DFT results

Task: estimate the HSE06 on r²SCAN geometries result for an O atom (bonded to 1 In, 1 Ga and 2 Zn; 3.78 Å from the defect) at an O vacancy holding one H (charge -1; as H on metal; the missing O was bonded to 2 In, 1 Ga and 1 Zn; nearest metals Zn at 2.1 Å, Ga at 2.2 Å, In at 2.6 Å, Ga at 3.2 Å and In at 3.2 Å) in a-InGaZnO4 (low density, 4.75 g/cc) (remark: such values missed their lab check; a learned potential made the glass; it may ionize in a larger cell; metals trap two of the electrons, and in HSE06 such forms are almost never as stable as charge +1; includes a lasting rearrangement of the glass).
Answer: quadrupole coupling C_Q of ¹⁷O -3.40 MHz